Calculated properties

Formula, Symmetry, Case, Functional, Remark, Average rate of phonon scattering by defects at 1.5 THz [ns⁻¹]
ZnInGaO4 (indium gallium zinc oxide), "R3m, No. 160", "La atom occupying a Ga lattice site, ordered approximant, 1×10²⁶ neutral defects/m³", r²SCAN + T-matrix and Boltzmann transport, "this method missed its lab check; the real, disordered material conducts heat much less well", 10